* InGaZnO4 (R3m) with Sn on 25% of the In sites (3.1×10²¹ cm⁻³), crystal with Ga and Zn in separate layers, periodic array of neutral dopants, at the undoped r2SCAN lattice, no spin-orbit coupling: TASK on r²SCAN geometries (remark: not checked against measurements) shift of the valence band edge on doping (aligned at the host's cores) 0.010 eV, spectral weight kept by the valence band edge 99 %, share of the valence band edge on Sn 0.0 %, shift of the conduction band edge on doping (aligned at the host's cores) -0.379 eV, spectral weight kept by the conduction band edge 95 %, share of the conduction band edge on Sn 9.8 %
* the reaction Rh(acac)3* → Rh(CH3C(O)CHC(CH2)O)(acac)2* + H* on Rh(111) precovered with 23.5 B per nm², 1.57 nm² cell, acac: acetylacetonate: RPBE//rev-vdW-DF2 (remark: the layer has a lower arrangement that the search missed; the surface itself rearranges; the search may have missed a lower arrangement of the layer; the clean surface's cell may differ in width) energy of the transition state less that on the clean surface, both relative to the gas -0.45 eV